Computed values

Calculations on the hydrogen–indium complex (H_i–In_Sn) in rutile O2Sn (charge-state-specific ground-state geometry) with DD-r²SCAN (remark: not checked against measurements) yield a lowest principal value of the elastic dipole (positive if it expands the crystal) (charge 0) of 5.2 eV, a middle principal value of the elastic dipole (positive if it expands the crystal) (charge 0) of 8.5 eV and a highest principal value of the elastic dipole (positive if it expands the crystal) (charge 0) of 11.6 eV.
With DD-r²SCAN, we obtain for Ir on Si's site in α-quartz SiO2 (P3221) (in its lowest form at each charge) (remark: the supercell may bias an open shell's anisotropy; not checked against measurements) a lowest principal value of the elastic dipole (positive if it expands the crystal) (charge 0) of 0.2 eV, a middle principal value of the elastic dipole (positive if it expands the crystal) (charge 0) of 7.3 eV and a highest principal value of the elastic dipole (positive if it expands the crystal) (charge 0) of 17.5 eV.
Calculations on a substitutional niobium atom (Nb_C) in cubic diamond (C) (charge-state-specific ground-state geometry) with HSE06 yield a lowest principal value of the elastic dipole (positive if it expands the crystal) (charge 0) of 40.8 eV, a middle principal value of the elastic dipole (positive if it expands the crystal) (charge 0) of 40.8 eV and a highest principal value of the elastic dipole (positive if it expands the crystal) (charge 0) of 50.9 eV.
Calculations on the vacancy–boron complex (V_N–B_Ga) in α-GaN (charge-state-specific ground-state geometry) with r2SCAN (remark: not checked against measurements) yield a lowest principal value of the elastic dipole (positive if it expands the crystal) (charge +1, Fermi level at the valence band top) of -19.8 eV, a middle principal value of the elastic dipole (positive if it expands the crystal) (charge +1, Fermi level at the valence band top) of -19.8 eV and a highest principal value of the elastic dipole (positive if it expands the crystal) (charge +1, Fermi level at the valence band top) of -3.3 eV.
With DD-r²SCAN, we obtain for manganese on the aluminum site (Mn_Al) in corundum (Al2O3) (charge-state-specific ground-state geometry) (remark: the supercell may bias an open shell's anisotropy; not checked against measurements) a lowest principal value of the elastic dipole (positive if it expands the crystal) (charge 0) of 3.0 eV, a middle principal value of the elastic dipole (positive if it expands the crystal) (charge 0) of 8.0 eV and a highest principal value of the elastic dipole (positive if it expands the crystal) (charge 0) of 9.8 eV.
Calculations on the vacancy–fluorine complex (V_O–F_O) in ordered Hf0.5Zr0.5O2 (Pc) (atomically ordered alloy, global-minimum geometry for each charge state q) with r2SCAN (remark: the supercell may bias an open shell's anisotropy; not checked against measurements) yield a lowest principal value of the elastic dipole (positive if it expands the crystal) (charge 0) of -3.8 eV, a middle principal value of the elastic dipole (positive if it expands the crystal) (charge 0) of 0.2 eV and a highest principal value of the elastic dipole (positive if it expands the crystal) (charge 0) of 4.0 eV.
Calculations on Cu on Zn's site next to F on O's site in wurtzite ZnO (P63mc) (in its lowest form at each charge) with DD-r²SCAN (remark: not checked against measurements) yield a lowest principal value of the elastic dipole (positive if it expands the crystal) (charge +1, Fermi level at the valence band top) of 2.4 eV, a middle principal value of the elastic dipole (positive if it expands the crystal) (charge +1, Fermi level at the valence band top) of 5.9 eV and a highest principal value of the elastic dipole (positive if it expands the crystal) (charge +1, Fermi level at the valence band top) of 7.4 eV.
With r2SCAN, we obtain for In on Ga's site in InGaZnO4 (P2/m) (with its cations ordered, in its lowest form at each charge) (remark: not checked against measurements) a lowest principal value of the elastic dipole (positive if it expands the crystal) (charge 0) of 8.5 eV, a middle principal value of the elastic dipole (positive if it expands the crystal) (charge 0) of 10.0 eV and a highest principal value of the elastic dipole (positive if it expands the crystal) (charge 0) of 10.3 eV.
With r2SCAN, we obtain for Al on Mo's site next to a vacancy of Mo in Mo (Im-3m) (in the lowest form on its migration path) (remark: a rival form or path lies close; the same calculation in PBEsol missed its lab check) a lowest principal value of the elastic dipole (positive if it expands the crystal) of -12.2 eV, a middle principal value of the elastic dipole (positive if it expands the crystal) of -10.7 eV and a highest principal value of the elastic dipole (positive if it expands the crystal) of -10.7 eV.
Calculations on boron on the magnesium site (B_Mg) in B1 MgO (charge-state-specific ground-state geometry) with DD-r²SCAN (remark: the supercell may bias an open shell's anisotropy; not checked against measurements) yield a lowest principal value of the elastic dipole (positive if it expands the crystal) (charge 0) of -0.7 eV, a middle principal value of the elastic dipole (positive if it expands the crystal) (charge 0) of -0.7 eV and a highest principal value of the elastic dipole (positive if it expands the crystal) (charge 0) of 8.6 eV.
With HSE06, we obtain for the carbon–indium complex (C_i–In_Si) in diamond cubic Si (Fd-3m) (charge-state-specific ground-state geometry) a lowest principal value of the elastic dipole (positive if it expands the crystal) (charge 0) of 0.2 eV, a middle principal value of the elastic dipole (positive if it expands the crystal) (charge 0) of 13.4 eV and a highest principal value of the elastic dipole (positive if it expands the crystal) (charge 0) of 21.7 eV.
Calculations on a carbon interstitial defect (C_i) in m-O2Zr (ground-state configuration along the migration path) with PBEsol (remark: a rival form or path lies close; not checked against measurements) yield a lowest principal value of the elastic dipole (positive if it expands the crystal) (charge +4, Fermi level at the valence band top) of 9.7 eV, a middle principal value of the elastic dipole (positive if it expands the crystal) (charge +4, Fermi level at the valence band top) of 12.5 eV and a highest principal value of the elastic dipole (positive if it expands the crystal) (charge +4, Fermi level at the valence band top) of 22.1 eV.
With r2SCAN, we obtain for carbon on the nitrogen site (C_N) in β-N4Si3 (charge-state-specific ground-state geometry) (remark: not checked against measurements) a lowest principal value of the elastic dipole (positive if it expands the crystal) (charge +1, Fermi level at the valence band top) of -12.7 eV, a middle principal value of the elastic dipole (positive if it expands the crystal) (charge +1, Fermi level at the valence band top) of 9.5 eV and a highest principal value of the elastic dipole (positive if it expands the crystal) (charge +1, Fermi level at the valence band top) of 9.5 eV.
With r2SCAN, we obtain for the oxygen–carbon complex (O_As–C_As) in zinc-blende AlAs (F-43m) (charge-state-specific ground-state geometry) (remark: not checked against measurements) a lowest principal value of the elastic dipole (positive if it expands the crystal) (charge 0) of -27.5 eV, a middle principal value of the elastic dipole (positive if it expands the crystal) (charge 0) of -27.4 eV and a highest principal value of the elastic dipole (positive if it expands the crystal) (charge 0) of -12.7 eV.
Calculations on mercury on the gallium site (Hg_Ga) in β-Ga2O3 (C2/m) (charge-state-specific ground-state geometry) with HSE06 (remark: not checked against measurements) yield a lowest principal value of the elastic dipole (positive if it expands the crystal) (charge -1, Fermi level at the valence band top) of 13.8 eV, a middle principal value of the elastic dipole (positive if it expands the crystal) (charge -1, Fermi level at the valence band top) of 14.9 eV and a highest principal value of the elastic dipole (positive if it expands the crystal) (charge -1, Fermi level at the valence band top) of 18.6 eV.
With DD-r²SCAN, we obtain for interstitial O next to interstitial O in 4H-SiC (P63mc) (in its lowest form at each charge) (remark: not checked against measurements) a lowest principal value of the elastic dipole (positive if it expands the crystal) (charge -2, Fermi level at the valence band top) of 16.1 eV, a middle principal value of the elastic dipole (positive if it expands the crystal) (charge -2, Fermi level at the valence band top) of 18.0 eV and a highest principal value of the elastic dipole (positive if it expands the crystal) (charge -2, Fermi level at the valence band top) of 42.4 eV.